DFT results

| Compound | Symmetry | System | Method | Remark | Result |
|---|---|---|---|---|---|
| germanium (Ge) | - | substitutional copper (CuGe), energetically preferred configuration in each charge state | DD-r2SCAN | the spin is unsure | isotropic elastic dipole in charge state 0 (positive for lattice expansion) -1.7 eV |
| substitutional N on the O site in amorphous Ga-Zn-O (Ga:Zn = 1:5) | - | O site with bonds to Zn (1.88, 1.90 Å) and Ga (1.98 Å) before defect formation, ε_F at the CBM, μ = ½E(N2) and ½E(O2) | r2SCAN meta-GGA | a learned potential made the glass; not checked against measurements, and a related check on crystals missed; one site in one model; includes a lasting rearrangement of the glass | defect formation energy, q = +1 4.89 eV; defect formation energy, q = -1 4.09 eV |
| reaction AlCpCl* → AlCl* + (Cp)* on Al/Ni-terminated NiAl(110) | - | - | r2SCAN+rVV10//rev-vdW-DF2 | this method puts whole depositions too far uphill | reaction energy with each species adsorbed separately -0.03 eV |
| the gas-phase ion-pair formation e⁻ + ReO3(OMe) → ReO2(OMe)⁺ + O⁻ + e⁻ | - | - | PBE0-D3(BJ)//ωB97X-D3(BJ) | not checked against measurements | thermochemical threshold at 0 K 13.45 eV |
| the reaction iPr-amd* + CH3OH* → HiPr-amd* + CH3O* on Co(0001) | - | HiPr-amd: N,N'-diisopropylacetamidine, iPr-amd: N,N'-diisopropylacetamidinate | r2SCAN+rVV10//rev-vdW-DF2 | the same calculation in rev-vdW-DF2 missed its lab check | energy barrier measured from the isolated adsorbed reactants 0.44 eV |
| the gas-phase dissociative ionization e⁻ + AsH2Et → AsHEt + H⁺ + 2 e⁻ | - | - | ωB97M-V//ωB97X-D3(BJ) | not checked against measurements | thermochemical threshold at 0 K 16.54 eV |
| copper dialuminide (CuAl2) | I4/mcm | Ti_Al-O_i pair, θ-phase supercell with 96 lattice sites | r2SCAN meta-GGA | not checked against measurements; the interaction reaches far, so further shells and periodic images may matter; only an order of magnitude, with no vibrational entropy | common logarithm of the equilibrium pair formation constant at 100 °C (pairs over the product of unbound solutes, each normalised per host atom, at infinite dilution) 2.0; common logarithm of the equilibrium pair formation constant at 400 °C (pairs over the product of unbound solutes, each normalised per host atom, at infinite dilution) 1.5 |
| gas-phase reaction Zn(OtBu)2 + H2S → Zn(OtBu)(SH) + tBuOH | - | - | CCSD(T)//PBE0-D3(BJ) | not checked against measurements; the reactants first form a complex; the barrier from the reactants' complex may be much higher | H_TS − ΣH(separated reactants) at 298 K, one step -16.3 kJ mol⁻¹ |
| one He atom on free-standing monolayer 1H-MoS2 with two S vacancies, one in each face and as close as they can be | - | - | rev-vdW-DF2 on r2SCAN+rVV10 geometries | r2SCAN+rVV10 missed its lab check on the few such cases measured; bonds of the sheet break open; partly strain, at r2SCAN+rVV10's lattice constant | potential energy at the permeation saddle point relative to infinite gas–sheet separation 3.98 eV; permeation barrier from the physisorbed state 4.01 eV |
| Al3Ta(110) slab with one Ni atom substituted at the Ta site 1.3 Å below its Al-terminated surface | - | - | r2SCAN+rVV10 on rescaled rev-vdW-DF2 geometries | the same calculation in rev-vdW-DF2 missed its lab check on pure metals | E_f(Ni_Ta) referenced to solid Ta and FM bulk Ni 1.32 eV; segregation energy E_seg with respect to the same type of site at a depth of 4.0 Å (negative if this site is favoured) 0.14 eV |
| native copper oxide modeled as Cu2O(100) with 5.6 bridging OH nm⁻² | - | reaction O-H* + HfCl4 → O-HfCl3* + HCl at a full inhibitor layer of bis(dimethylamino)dimethylsilane (bound by SiMe2(NMe2)2 + H* → SiC4H12N* + C2H7N; 1.4 per nm²), 1.43 nm² supercell | r2SCAN+rVV10 | - | reacting H···Cl separation at the transition state 1.36 Å; shorter reacting Hf-O distance at the transition state 1.99 Å; max of the two reacting Hf-O distances at the TS 2.29 Å; reacting O···H separation at the transition state 1.69 Å; reacting Hf···Cl separation at the transition state 2.76 Å |
| Ge–Ge oxidation in GeH(GeH3)F–GeH3 (Ge cluster model) by CH3CO3H(aq) | - | 3 additional explicit water molecules, 1 M etchant, single-step oxidation, alternative to the lowest pathway found | LC-ωPBE-D3(BJ)/SMD//B3LYP-D4 | this method missed its lab check; ωB97M-V's barriers for Ge and SiGe are far above those from measured etch rates | maximum Gibbs energy rise from the reactants or any minimum to a later transition state at 25 °C 146.9 kJ mol⁻¹ |
| an isolated pair of neutral Li and Be atoms | - | lowest electronic state found, head-on collision, by centre-of-mass energy | scalar-relativistic PBE0 | not checked against measurements | distance of closest approach at 1000 eV 0.1049 Å |
| Cu-doped Ir Σ5 (210)[001] symmetric tilt grain boundary (fcc) | - | one solute per 0.83 nm² of boundary area | RPBE | only its sign in r2SCAN was checked against measurements; the fracture surfaces are metastable | Rice-Wang strengthening energy per solute atom (positive = strengthening, negative = embrittling), solute in its most stable site on either fracture surface -1.10 eV |
| hexagonal lanthanum(III) oxide | P-3m1 | lanthanum-site vacancy (VLa), total magnetic moment 0 μB for q = -1 and 1 μB for q = -2, metastable configuration at q = -2 | DD-r2SCAN | a lower electronic state was found; one charge is never the lowest (negative U); such values missed their lab check | vertical emission energy for recombination of a conduction band electron with the defect in charge state -1 0.07 eV |
| gaseous Mg(OEt)2⁻ | - | doublet, anion of: diethoxomagnesium | ωB97X-D3(BJ) | - | Mg–O distance (center to ligand) 1.876 Å; O-Mg-O bond angle 119 deg |
| wurtzite GaN with Sc on an Ga site paired with a vacant N site at the 180° domain wall on (21-30) | - | IDB* wall with one kink per 2.5 unit cells, moving by kink propagation, q = +1, defect sites (0.333, 0.667, 0) and (-0.333, 0.333, 0) in the non-polar parent cell, wall area per defect 87 Å² | r2SCAN on r2SCAN+rVV10 geometries | not checked against measurements | domain-wall propagation barrier in the absence of the defect, at equal wall area 1.135 eV |
| Si(110) surface with all other surface sites capped by H | - | reaction B2H6(g) → BH3* + BH3(g) (dissociative adsorption) at two bonded surface atoms (bare Si and bare Si), 1.25 nm² surface cell | HSE06-D3(BJ)//r2SCAN+rVV10 with a CCSD(T) cluster correction | not checked against measurements | adsorption energy of the reactant before it reacts (negative values mean binding) -0.28 eV; reaction energy from separated reactants to separated products 0.18 eV |
| Ge-doped Cu(110) (one substitutional dopant, site 3.7 Å below the surface) | - | - | RPBE on rescaled rev-vdW-DF2 geometries | the same calculation in rev-vdW-DF2 missed its lab check on pure metals | E_sub (Ge replacing Cu, solid Ge and Cu as references) 0.06 eV |
| clean Ru(0001) | - | reaction SiHMe3 → SiMe3* + H* (dissociative adsorption), 1.01 nm² surface cell | r2SCAN+rVV10 | this method missed its lab check on barriers; no saddle was found | energy barrier measured from the start of the path 0.00 eV |
| InCa2 | Pnma | at the r2SCAN equilibrium geometry, lattice constants ordered b < a < c | r2SCAN + SOC + Boltzmann transport with a constant mean free path | the same calculation in r2SCAN missed its lab check | ordinary R_H at 295 K (H ∥ a, low-field limit, negative if electron-like) -1.46 ×10⁻¹⁰ m³/C; ordinary low-field Hall coefficient R_H for B ∥ b at 295 K (negative for electrons) -8.29 ×10⁻¹⁰ m³/C; low-field ordinary Hall coeff. (295 K, B ∥ c, n-type negative) -0.543 ×10⁻¹⁰ m³/C; direction-averaged ordinary low-field Hall coefficient R_H at 295 K (negative for electrons) -3.43 ×10⁻¹⁰ m³/C |
| clean (2×2)-reconstructed GaN(0001) with gallium adatoms | - | reaction GaCl(g) → GaCl* (adsorption of a growth species), 1.05 nm² surface cell | HSE06-D3(BJ)//r2SCAN+rVV10 | not checked against measurements | E_ads (negative for exothermic adsorption) -2.06 eV |
| amorphous Si3N4, surface groups: 4.3 NH2/nm² + 4.3 NH/nm² | - | reaction CF3C2H4SH → C3H4F3S* + H* (by S-H scission, opening one of the surface's Si-N bonds), 1.16 nm² supercell | optB88-vdW//r2SCAN+rVV10 | not checked against measurements; its edge-sharing tetrahedra may be unusually reactive; one patch of a glass that a learned potential made; the slab has a lower form | reaction energy to the adsorbed products, relative to the separated reactants -0.64 eV |
| indium(III) phosphide (InP) | - | lanthanum at the indium position (LaIn), 1e20 neutral defects per cm³ at 300 K, in the relaxation time approximation | r2SCAN + T-matrix and Boltzmann transport | this method missed its lab check | frequency up to which the spectral thermal conductivity integrates to 50% of κ_lat 1.8 THz; MFP below which phonons contribute 50% of the lattice thermal conductivity 170 nm |
| Al on the Hf sublattice paired with a missing O atom at the 180° ferroelectric domain wall on (110) in polar orthorhombic (Pca2₁) HfO2 | - | with the tetragonal pattern reversed and the polar layers in register, charge +1, defect at (0, 0, 0) and (0.25, -0.25, 0.25) of the non-polar parent's cell, 3-fold O site, one defect per 73 Å² of wall | PBEsol on r2SCAN+rVV10 geometries | not checked against measurements; uncorrected for its images' field, which can attract the wall | defect–wall interaction energy, with attraction counted as positive 0.736 eV; magnitude of the defect energy difference between the two domains 0.000 eV |
| [Cd(H2O)7]²⁺ + C3H2O4²⁻ = [Cd(C3H2O4)(H2O)6] + H2O (aqueous) | - | ligand, in any protonation state: malonate | r2SCAN-D4/SMD//B3LYP-D4 with no outer waters | the same calculation in ωB97M-V/SMD missed its lab check; the method's mean absolute error on like measurements is 8.8 log units | lg K for complex formation at 25 °C 10.1 |
| gas-phase reaction Se(SiMe3)Cl → SeCl + SiMe3 | - | - | ωB97M(2)//PBE0-D3(BJ) | - | bond-breaking enthalpy at 298 K 334.7 kJ mol⁻¹ |
| nitrogen–bromine neutral-atom pair in isolation | - | lowest state identified, negative values mean the bromine end is negative | scalar-relativistic r2SCAN | - | electric dipole moment at an internuclear distance of 0.9 Å 0.39 D; electric dipole moment at an internuclear distance of 1 Å 0.98 D; electric dipole moment at an internuclear distance of 1.1 Å 1.49 D; electric dipole moment at an internuclear distance of 1.2 Å 1.86 D; electric dipole moment at an internuclear distance of 1.3 Å 2.07 D; electric dipole moment at an internuclear distance of 1.4 Å 2.11 D |
| single Ru adatom on the Mo(110) surface alloy with 25 at.% Sb in the outermost layer | - | - | RPBE | not checked against measurements; the adatom is partly embedded, or the surface buckles under it; the added element's arrangement is assumed | adatom migration barrier for hopping in the most favorable direction 1.013 eV; activation energy for adatom exchange with a surface atom 0.247 eV |
| α-cristobalite SiO2(101) with 4.9 single silanols per nm² | - | N atom (in C4H13N2Si; bonded to 2 C and Si) of the adsorbed product of the step O-H* + SiH(NMe2)3 → O-SiH(NMe2)2* + HNMe2, coverage 0.61 per nm² | PBEsol ΔSCF on r2SCAN+rVV10 geometries | not checked against measurements; the product may have lower forms | chemical shift ΔE_b of the N 1s core level relative to N with 2 C and one Si as bonded neighbours in an isolated HSi(NMe2)3 molecule 0.46 eV |
| P21/c-phase ZrO2 with 6.25% of cation sites Y, 3.12% of cation sites Ti and 1.56% of O sites vacant to compensate charge | - | unstressed, disorder represented by a single Zr29Y2TiO63 quasirandom cell | HSE06 hybrid DFT | - | mean static k value at fixed strain 19.3; smallest principal value of ε_r^S (static) 17.0; median principal value of the static relative permittivity tensor, constant strain 19.8; maximum principal static dielectric constant, strain-clamped 21.2 |
| beta-gallia | - | tin at the gallium position neighboring an oxygen-site vacancy (SnGa–VO), charge +1, on the O site with 3 Ga at 1.84 to 1.94 Å and the Ga site with 4 O at 1.84 to 1.87 Å, atom: Sn with 3 O at 2.05 to 2.08 Å, part of the defect | PBEsol ΔSCF on r2SCAN geometries | such values missed their lab check, which had only other elements | ΔE_B(Sn 3d) relative to Sn_Ga (q = +1) -0.63 eV |